First-principles data

| Compound | Symmetry | Theory | Density [g/cm³] | Energy above competing phases [meV/atom] | Cohesive energy [eV/atom] | States at Fermi level [per eV per atom] |
|---|---|---|---|---|---|---|
| Ti$_{3}$CN | Imm2, No. 44 | r²SCAN | 4.79 | 31 | 6.58 | 0.38 |